In0.1875Ga0.8125As/Al0.9375Ga0.0625P on GaAs(001) was studied in HSE06 + spin-orbit coupling, where its conduction band offset ΔEc (positive if lower in In0.1875Ga0.8125As) equals -0.111 eV, its valence band offset ΔEv (positive if lower in Al0.9375Ga0.0625P) equals 0.947 eV, its calculated band gap of In0.1875Ga0.8125As equals 1.03 eV and its calculated band gap of Al0.9375Ga0.0625P equals 1.87 eV. In0.1875Ga0.8125As0.6875Sb0.3125/Al0.5Ga0.5As0.375Sb0.625, coherently strained to (001)-oriented InP was studied in HSE06 + spin-orbit coupling, where its conduction band offset ΔEc (positive if lower in In0.1875Ga0.8125As0.6875Sb0.3125) equals 0.785 eV, its valence band offset ΔEv (positive if lower in Al0.5Ga0.5As0.375Sb0.625) equals -0.0116 eV, its calculated band gap of In0.1875Ga0.8125As0.6875Sb0.3125 equals 0.569 eV and its calculated band gap of Al0.5Ga0.5As0.375Sb0.625 equals 1.34 eV. Within HSE06 + spin-orbit coupling, In0.8125Ga0.1875As/AlAs0.4375Sb0.5625, coherently strained to (001)-oriented InAs is found to have a conduction band offset ΔEc (positive if lower in In0.8125Ga0.1875As) of 1.05 eV, a valence band offset ΔEv (positive if lower in AlAs0.4375Sb0.5625) of 0.0206 eV, a calculated band gap of In0.8125Ga0.1875As of 0.262 eV and a calculated band gap of AlAs0.4375Sb0.5625 of 1.34 eV. Within HSE06 + spin-orbit coupling, Al0.8125Ga0.1875As0.8125Sb0.1875/MgS, coherently strained to (110)-oriented GaAs (remark: this method failed a lab check: barrier for electrons) is found to have a conduction band offset ΔEc (positive if lower in Al0.8125Ga0.1875As0.8125Sb0.1875) of 0.305 eV. Zn0.75Mg0.25Se/In0.3125Ga0.6875P, coherently strained to (110)-oriented Ge was studied in HSE06 + spin-orbit coupling (remark: this method failed a lab check: barrier for electrons), where its conduction band offset ΔEc (positive if lower in Zn0.75Mg0.25Se) equals 0.0520 eV. In0.3125Ga0.6875As/In0.875Ga0.125As, coherently strained to (001)-oriented In0.375Al0.625As was studied in HSE06 + spin-orbit coupling, where its conduction band offset ΔEc (positive if lower in In0.3125Ga0.6875As) equals -0.215 eV, its valence band offset ΔEv (positive if lower in In0.875Ga0.125As) equals -0.128 eV, its calculated band gap of In0.3125Ga0.6875As equals 0.719 eV and its calculated band gap of In0.875Ga0.125As equals 0.376 eV. GaSb/In0.0625Al0.9375As, coherently strained to (001)-oriented In0.55Ga0.45As was studied in HSE06 + spin-orbit coupling, where its conduction band offset ΔEc (positive if lower in GaSb) equals -0.244 eV, its valence band offset ΔEv (positive if lower in In0.0625Al0.9375As) equals 1.25 eV, its calculated band gap of GaSb equals 0.650 eV and its calculated band gap of In0.0625Al0.9375As equals 1.65 eV. Within a dielectric-dependent hybrid + spin-orbit coupling, NaSbO3/BiGaO3, coherently strained to (001)-oriented LSAT (remark: this method failed a lab check: barrier for electrons) is found to have a conduction band offset ΔEc (positive if lower in NaSbO3) of 1.49 eV. In0.5Ga0.5As0.9375P0.0625/InAs0.25P0.75, coherently strained to (001)-oriented InP was studied in HSE06 + spin-orbit coupling, where its conduction band offset ΔEc (positive if lower in In0.5Ga0.5As0.9375P0.0625) equals 0.144 eV, its valence band offset ΔEv (positive if lower in InAs0.25P0.75) equals 0.252 eV, its calculated band gap of In0.5Ga0.5As0.9375P0.0625 equals 0.698 eV and its calculated band gap of InAs0.25P0.75 equals 1.09 eV. KTaO3/BiGa0.25Sc0.75O3, coherently strained to (001)-oriented SrTiO3 was studied in a dielectric-dependent hybrid + spin-orbit coupling (remark: this method failed a lab check: barrier for electrons), where its conduction band offset ΔEc (positive if lower in KTaO3) equals 0.798 eV. In0.375Ga0.625As/AlAs, coherently strained to (001)-oriented In0.125Ga0.875As was studied in HSE06 + spin-orbit coupling, where its conduction band offset ΔEc (positive if lower in In0.375Ga0.625As) equals 0.483 eV, its valence band offset ΔEv (positive if lower in AlAs) equals 0.659 eV, its calculated band gap of In0.375Ga0.625As equals 0.792 eV and its calculated band gap of AlAs equals 1.93 eV. Within a dielectric-dependent hybrid + spin-orbit coupling, Ca0.5Pb0.5SnO3/AgNbO3, coherently strained to (001)-oriented SrTiO3 (remark: this method failed a lab check: barrier for electrons) is found to have a conduction band offset ΔEc (positive if lower in Ca0.5Pb0.5SnO3) of -1.40 eV. In0.375Ga0.625As0.875Sb0.125/Al0.625Ga0.375As0.4375Sb0.5625, coherently strained to (001)-oriented InP was studied in HSE06 + spin-orbit coupling, where its conduction band offset ΔEc (positive if lower in In0.375Ga0.625As0.875Sb0.125) equals 1.01 eV, its valence band offset ΔEv (positive if lower in Al0.625Ga0.375As0.4375Sb0.5625) equals -0.0260 eV, its calculated band gap of In0.375Ga0.625As0.875Sb0.125 equals 0.502 eV and its calculated band gap of Al0.625Ga0.375As0.4375Sb0.5625 equals 1.49 eV. Within a dielectric-dependent hybrid + spin-orbit coupling, CaGeO3/CaTiO3, coherently strained to (001)-oriented CaTiO3 (remark: this method failed a lab check: barrier for electrons) is found to have a conduction band offset ΔEc (positive if lower in CaGeO3) of 0.107 eV. In0.8125Ga0.1875As/In0.1875Al0.8125As0.75Sb0.25, coherently strained to (001)-oriented InP was studied in HSE06 + spin-orbit coupling, where its conduction band offset ΔEc (positive if lower in In0.8125Ga0.1875As) equals 1.02 eV, its valence band offset ΔEv (positive if lower in In0.1875Al0.8125As0.75Sb0.25) equals 0.194 eV, its calculated band gap of In0.8125Ga0.1875As equals 0.421 eV and its calculated band gap of In0.1875Al0.8125As0.75Sb0.25 equals 1.63 eV. In0.1875Ga0.8125P/ZnS0.5Se0.5, coherently strained to (110)-oriented In0.125Ga0.875P was studied in HSE06 + spin-orbit coupling (remark: this method failed a lab check: barrier for electrons), where its conduction band offset ΔEc (positive if lower in In0.1875Ga0.8125P) equals -0.0758 eV. In0.5Ga0.5As0.9375Sb0.0625/Al0.1875Ga0.8125As0.75Sb0.25, coherently strained to (001)-oriented InP was studied in HSE06 + spin-orbit coupling, where its conduction band offset ΔEc (positive if lower in In0.5Ga0.5As0.9375Sb0.0625) equals 0.423 eV, its valence band offset ΔEv (positive if lower in Al0.1875Ga0.8125As0.75Sb0.25) equals -0.114 eV, its calculated band gap of In0.5Ga0.5As0.9375Sb0.0625 equals 0.562 eV and its calculated band gap of Al0.1875Ga0.8125As0.75Sb0.25 equals 0.872 eV. Within HSE06 + spin-orbit coupling, Zn0.4375Cd0.5625Te/Zn0.0625Cd0.0625Mg0.875Te on Zn0.1875Cd0.8125Te(001) is found to have a conduction band offset ΔEc (positive if lower in Zn0.4375Cd0.5625Te) of 0.684 eV, a valence band offset ΔEv (positive if lower in Zn0.0625Cd0.0625Mg0.875Te) of 0.662 eV, a calculated band gap of Zn0.4375Cd0.5625Te of 1.40 eV and a calculated band gap of Zn0.0625Cd0.0625Mg0.875Te of 2.75 eV. Zn0.9375Mg0.0625Se/In0.75Al0.25P, coherently strained to (110)-oriented In0.75Ga0.25P was studied in HSE06 + spin-orbit coupling (remark: this method failed a lab check: barrier for electrons), where its conduction band offset ΔEc (positive if lower in Zn0.9375Mg0.0625Se) equals 0.166 eV. Within HSE06 + spin-orbit coupling, GaAs0.6875P0.3125/Ge, coherently strained to (110)-oriented Ge (remark: this method failed a lab check: barrier for electrons) is found to have a conduction band offset ΔEc (positive if lower in GaAs0.6875P0.3125) of -0.121 eV. Within HSE06 + spin-orbit coupling, In0.5Ga0.5As/In0.25Al0.75As0.8125Sb0.1875, coherently strained to (001)-oriented InAs0.156P0.844 is found to have a conduction band offset ΔEc (positive if lower in In0.5Ga0.5As) of 0.832 eV, a valence band offset ΔEv (positive if lower in In0.25Al0.75As0.8125Sb0.1875) of 0.171 eV, a calculated band gap of In0.5Ga0.5As of 0.593 eV and a calculated band gap of In0.25Al0.75As0.8125Sb0.1875 of 1.60 eV. ZnSe/Hg0.3125Zn0.6875S0.625Se0.375, coherently strained to (001)-oriented GaAs was studied in HSE06 + spin-orbit coupling, where its conduction band offset ΔEc (positive if lower in ZnSe) equals -0.681 eV, its valence band offset ΔEv (positive if lower in Hg0.3125Zn0.6875S0.625Se0.375) equals 0.0895 eV, its calculated band gap of ZnSe equals 2.32 eV and its calculated band gap of Hg0.3125Zn0.6875S0.625Se0.375 equals 1.73 eV. In0.1875Ga0.8125P/Si0.09375Ge0.90625, coherently strained to (110)-oriented In0.125Ga0.875P was studied in HSE06 + spin-orbit coupling (remark: this method failed a lab check: barrier for electrons), where its conduction band offset ΔEc (positive if lower in In0.1875Ga0.8125P) equals -0.465 eV. NaSbO3/PbTiO3, coherently strained to (001)-oriented LaAl0.75Ga0.25O3 was studied in a dielectric-dependent hybrid + spin-orbit coupling (remark: this method failed a lab check: barrier for electrons), where its conduction band offset ΔEc (positive if lower in NaSbO3) equals 0.676 eV.